| Compound | Symmetry | Case | Method | Result |
|---|---|---|---|---|
| RbMnP | P4/nmm | neutral H interstitial, 24-atom cell | HSE06 | DOS within ~0.4 eV of E<sub>F</sub> 0.398 states/eV per atom; DOS spin polarization near E<sub>F</sub> 28.63 % |
| monoclinic CsZnAs | C2/m | (010) facet, 6.3 Å film | HSE06 | calculated E<sub>g</sub> (direct) 1.363 eV |